DFT results

Ba2TaN3 [No. 15] / HSE06 / min. internuclear distance: 1.903 angstrom
ScBiO3 [No. 14] / HSE06 / min. internuclear distance: 2.043 angstrom